DFT results

r²SCAN gives Ge on C's site next to O on C's site in C in Fd-3m (charge 0, Cs symmetry) an average O–C bond length over 2 bonds to the defect O of 1.408 Å and a net integrated spin magnetization of 0 Bohr magnetons.